Calculated properties

Formula & Case & Method & Density of states within about 0.2 eV of the Fermi level [states/eV per atom] & Spin polarisation near the Fermi level [%] & Largest spin moment on one atom [μB] \\
\hline
AlNi$_2$Pt$_6$ & (001)-oriented slab, roughly 8 angstroms thick, using the ordered phase's crystallographic axes, outermost platinum atoms replaced by palladium & DFT-HSE06 & 0.406 & -17.62 & 1.424 \\